Computed values

PET-OMat-S (machine-learned potential) predicts that Zn6NSbBi2 [Fm-3m] has a lowest optical phonon at the zone centre (negative if imaginary) of -83.63 cm⁻¹.
OFR2 gives NbWAl6 [Cmmm] a density of states within about 0.4 eV of the Fermi level of 0.347 states/eV per atom.
DFT-PBEsol gives NbMoTe4 [P-3m1] a density of states within about 0.4 eV of the Fermi level of 0.474 states/eV per atom.
DFT-PBEsol gives Cl6PdSr [R-3] an elastic constant C33 of 45.29 GPa, an elastic constant C44 of 13.14 GPa, a transverse speed of sound in a polycrystal of 1.633 km/s and an elastic Debye temperature of 187.1 K.
MACE-MPA-0 (machine-learned potential) gives AuInSnTe4 [I-4] a bulk modulus of 24 GPa.
DFT-r2SCAN gives Zn2NF [I41/amd] (remark: doubtful) a volume of 11.1 Å³ per atom.
DFT-PBEsol gives AgAsNa2S4 [Pmn21] a formation energy of -0.51 eV per atom.
SG4 predicts that Se4Sn2Te2Ti [C2/m] (-1% (001) biaxial strain) has a density of states within about 0.2 eV of the Fermi level of 0.577 states/eV per atom.
DFT-PBEsol predicts that InN4Sc2Y [Pmmm] (remark: doubtful) has a hole mass (harmonic mean over directions) of 0.573 m_e.
DFT-PBEsol predicts that Co2Mg [Fd-3m] (up-up-down-down spin configuration) (remark: doubtful) has a density of states within about 0.2 eV of the Fermi level of 1.722 states/eV per atom and an energy relative to the parallel start of 71.50 meV per Co atom.
DFT (LDA) gives Co4PtTi [F-43m] (-1% (111) biaxial strain) an energy relative to the unstrained cell of 2.785 meV/atom and a mean in-plane stress, positive in tension of -4.174 GPa.
DFT-PBEsol predicts that La4Tl3 [R-3] has a density of 9.216 g/cm³, a mean distance to the nearest neighbour of 3.232 Å, a lattice constant a of 14.66 Å, a lattice constant c of 6.785 Å and a mean distance from the Tl site to its 10 nearest neighbours of 3.422 Å.